Calculated properties

* Cu₂LaO₂Te₂Y in No. 99, phosphorus-for-tellurium substitution (site 2 of 2), 1 out of 8: rMS-RPBEl computed widest gap near the Fermi level 1.293 eV, computed gap between filled and empty levels 0.000 eV
* Mg-Y-Sc compound Mg₂Y₃Sc in No. 123, (101) slab, 13.9 Å thick film: hybrid DFT (HSE06) (remark: doubtful: it includes the strain energy of another functional's geometry) surface energy 1.0 J/m²
* calcium palladium indium antimonide (Ca₂Pd₄InSb₃) in No. 115, neutral calcium antisite on the palladium site (site 2 of 3), supercell size: 30 atoms: BEEF-vdW density of states within about 0.4 eV of the Fermi level 0.447 states/eV per atom
* thallium indium fluoride (TlInF₃) in No. 139, (100) slab, 8.6 Å thick film: DFT (LDA) ionization potential 5.9 eV
* As₂GaIn₅P₄ in No. 115, antimony-for-phosphorus substitution (next to 4 In), 1 out of 8: DFT (r2SCAN) lattice constant a 4.203 Å, lattice constant c 17.90 Å, mean distance from the doped site to its 4 nearest neighbours 2.754 Å, change in volume per atom 2.720 %
* O₄SbV in No. 109, neutral oxygen vacancy (next to 2 Sb and 1 V), supercell size: 24 atoms: PBEsol+U (remark: doubtful: the moment doesn't fit the electron count, so bands are partly filled on this k-mesh) net spin moment of the cell 6.192 μB, largest spin moment on one atom 1.880 μB
* CGe₃Si₂ in No. 156, (112̄0) slab, 3.7 Å thick film: DFT (r2SCAN) electron affinity 4.3 eV
* Sc5Ge3 in P63/mcm, Na substituting for Sc (15-fold site), 1 in 20: r2SCAN+D3(BJ) density of states within about 0.4 eV of the Fermi level 0.564 states/eV per atom
* scandium bismuth telluride (Sc₄BiTe₃) in No. 65: hybrid DFT (HSE06) volume 26 Å³ per atom
* LiCdBO₃ (lithium cadmium borate) in No. 2, (001) slab, 16.5 Å thick film: rVV10 electron affinity 3.6 eV
* Ti3AgTe6 in R-3, (11-20) surface, 13.1 Å film: DFT (PBEsol) density of states within about 0.2 eV of the Fermi level 0.530 states/eV per atom
* Sc-Ru-Ni compound Sc₂RuNi in No. 225, neutral nickel vacancy, supercell size: 32 atoms: DFT (r2SCAN) density of states within about 0.4 eV of the Fermi level 0.455 states/eV per atom
* Cr-Cu compound CrCu₈ in No. 139, (001) slab, 5.4 Å thick film: HSEsol computed band gap 0.0 eV
* Sc-Pd-Cu compound Sc₂PdCu in No. 225, neutral oxygen in an interstitial position, supercell size: 32 atoms: DFT (r2SCAN) density of states within about 0.4 eV of the Fermi level 0.636 states/eV per atom
* LaSbO₄ (lanthanum orthoantimonate) in No. 15, nitrogen-for-oxygen substitution (4-fold site), 1 out of 16: DFT (r2SCAN) net spin moment of the cell 1 μB, largest spin moment on one atom 0.712 μB
* Mg-Sn compound MgSn₃ in No. 139, indium-for-tin substitution (site 2 of 2), 1 out of 24: DFT (PBEsol) lattice constant a 4.557 Å, lattice constant c 9.629 Å, mean distance from the doped site to its 12 nearest neighbours 3.276 Å, change in volume per atom -0.058 %
* C₃Hf₄N₄Ti₃ in No. 160, boron-for-carbon substitution (site 3 of 3), 11.1% B doping: DFT (PBEsol) density of states within about 0.4 eV of the Fermi level 0.296 states/eV per atom
* AgIn₃Sb₂Te₂ in No. 115, neutral antimony vacancy, supercell size: 32 atoms: DFT (r2SCAN) computed gap between filled and empty levels 0.000 eV
* AgAlS₂ (silver aluminium sulfide) in No. 156, platinum-for-aluminum substitution, 1 out of 9: DFT (LDA) computed widest gap near the Fermi level 1.411 eV, computed gap between filled and empty levels 0.000 eV [expt.: undoped AgAlS2 (chalcopyrite, I-42d): band gap = 3.13 eV]
* lanthanum rhodium aluminum germanide (La₂RhAl₄Ge₂) in No. 12, neutral germanium vacancy, supercell size: 36 atoms: hybrid DFT (HSE06) density of states within about 0.4 eV of the Fermi level 0.354 states/eV per atom
* Ag-Al compound AgAl in No. 129, (100) slab, 7.1 Å thick film: r2SCAN+D3(BJ)+SOC computed band gap 0.0 eV
* La2AgSn2 in P4/mbm, (100) surface, 15.2 Å film: DFT (r2SCAN) density of states within about 0.2 eV of the Fermi level 0.646 states/eV per atom
* GeSi₇ in No. 160, neutral silicon vacancy (site 7 of 14), supercell size: 48 atoms, chemical potential limit: Ge-rich: MACE-MPA-0 (machine-learned potential) (remark: doubtful: a label or description may not fit the structure that was computed) defect formation energy 2.1 eV
* strontium gold germanide (Sr₅Au₄Ge) in No. 123, (101) slab, 11.0 Å thick film: DFT (r2SCAN) mean distance to the nearest neighbour 3.132 Å, distance between the film's outermost nuclei 10.36 Å, shortest distance between two atoms 3.027 Å